Computed values

AlIn₅P₃As₃ (#8) was studied in PW91 (remark: doubtful: it includes the strain energy of another functional's geometry), where its ΔH_mix relative to Al₂PAs (Cm) and In₂PAs (Cm) equals 6.742 meV per atom. Within PW91, Al5InP3As3 (P1) (remark: doubtful: it includes the strain energy of another functional's geometry) is found to have a ΔH_mix relative to Al₂PAs (Cm) and In₂PAs (Cm) of 7.924 meV per atom.